Task: estimate the r2SCAN+rVV10 result for CO adsorbed on TiN(111), with a full layer of O in the places of the next N (coverage 1.08 per nm², intact) (remark: an idealized termination).
Answer: deformation energy of the surface 0.00 eV, deformation energy of the adsorbate 0.00 eV, interaction energy of the deformed adsorbate and surface -0.13 eV, nonlocal dispersion term of the adsorption energy -0.10 eV, zero-point energy change on adsorption 0.01 eV and highest harmonic wavenumber of the adsorbate 2189 cm-1

Q: What does r2SCAN+rVV10 give for InMe3 adsorbed on amorphous SiO2 with 4.1 Si-CH3 per nm² (molecular adsorption, coverage 0.69 nm⁻²) (remark: one small patch, and a learned potential made the glass; at best metastable, as a reacted form is lower in r2SCAN+rVV10)?
A: The deformation energy of the surface is 0.04 eV, the deformation energy of the adsorbate is 0.05 eV, the interaction energy of the deformed adsorbate and surface is -0.79 eV and the nonlocal dispersion term of the adsorption energy is -0.31 eV.